{"compound": "BiLi₂SbTe₄", "space_group": "P2/m", "system": "neutral antisite Sb on the Te sublattice (next to 2 Bi, 3 Li and 1 Sb), 32-atom supercell, elemental reference states", "method": "r²SCAN", "formation energy [eV]": 1.26}
{"compound": "Cu₂Pd", "space_group": "I4/mmm", "system": "neutral Cu vacancy, 27-atom supercell, Pd-rich conditions", "method": "HSE06", "remark": "doubtful: it includes the strain energy of another functional's geometry", "formation energy [eV]": 0.78}
{"compound": "Sn3GeSi2", "space_group": "I-4m2", "system": "neutral Sn interstitial, 30-atom cell, from the pure elements", "method": "LDA", "remark": "doubtful: it includes the strain energy of another functional's geometry", "formation energy [eV]": 2.49}
{"compound": "Al₃TaTi₂", "space_group": "Cmmm", "system": "neutral Ti vacancy, 36-atom supercell, elemental reference states", "method": "r²SCAN", "formation energy [eV]": 2.45}
{"compound": "Ge5Si2C", "space_group": "Cm", "system": "neutral C vacancy, 32-atom cell, from the pure elements", "method": "SOGGA11", "remark": "doubtful: it includes the strain energy of another functional's geometry", "formation energy [eV]": -1.60}
{"compound": "ScCaAsO", "space_group": "Pmma", "system": "neutral antisite As on the Ca sublattice, 32-atom supercell, elemental reference states", "method": "PBEsol", "formation energy [eV]": 4.85}
{"compound": "MgMnSi", "space_group": "P4/nmm", "system": "neutral Si vacancy, 24-atom cell, from the pure elements", "method": "r²SCAN", "remark": "doubtful", "formation energy [eV]": 2.07}
{"compound": "Al₆RhBa", "space_group": "P4/mmm", "system": "neutral Rh self-interstitial, 32-atom supercell, elemental reference states", "method": "SCAN+rVV10", "remark": "doubtful: it includes the strain energy of another functional's geometry", "formation energy [eV]": -2.06}
{"compound": "Ga₂Pt₃Sr", "space_group": "P6/mmm", "system": "neutral Sr vacancy, 36-atom supercell, elemental reference states", "method": "r²SCAN", "formation energy [eV]": 3.27}
{"compound": "Al₇Ni₅Rh₂", "space_group": "P2/m", "system": "neutral antisite Ni on the Al sublattice (site 4 of 4), 28-atom supercell, elemental reference states", "method": "r²SCAN", "formation energy [eV]": 1.71}
{"compound": "MgCa₃O₄", "space_group": "P4/mmm", "system": "neutral antisite Mg on the Ca sublattice (site 2 of 2), 32-atom supercell, elemental reference states", "method": "revTPSS", "remark": "doubtful: it includes the strain energy of another functional's geometry", "formation energy [eV]": 0.71}
{"compound": "AlMg₅Ca₆", "space_group": "C2/m", "system": "neutral Ca vacancy (next to 1 Al, 6 Ca and 7 Mg), 24-atom supercell, elemental reference states", "method": "rMS-RPBEl", "remark": "doubtful: it includes the strain energy of another functional's geometry", "formation energy [eV]": 0.67}
{"compound": "Pt2AuCu9", "space_group": "P4/mmm", "system": "neutral Pt-on-Cu antisite (site 4 of 4), 48-atom cell, from the pure elements", "method": "PBEsol", "formation energy [eV]": 0.11}
{"compound": "TiNb₂Ta₄C₇", "space_group": "Cm", "system": "neutral Nb vacancy (site 1 of 2), 42-atom supercell, elemental reference states", "method": "PET-OMAD-S (machine-learned potential)", "formation energy [eV]": 4.37}
{"compound": "Ga₂In₂IrSr", "space_group": "Pmma", "system": "neutral Ir self-interstitial, 24-atom supercell, elemental reference states", "method": "HSE06", "remark": "doubtful: it includes the strain energy of another functional's geometry", "formation energy [eV]": 0.33}
{"compound": "GaCsP", "space_group": "Immm", "system": "neutral Cs vacancy, 30-atom supercell, elemental reference states", "method": "SevenNet-l3i5 (machine-learned potential)", "formation energy [eV]": 1.44}